Computed values

Crystal	Symmetry	Theory	Formation energy [eV/atom]
As2 S1 Se3 Sr1	P1, no. 1	PBEsol	-0.63
triclinic IrTe₂	-	PET-OMat-S (machine-learned potential)	-0.27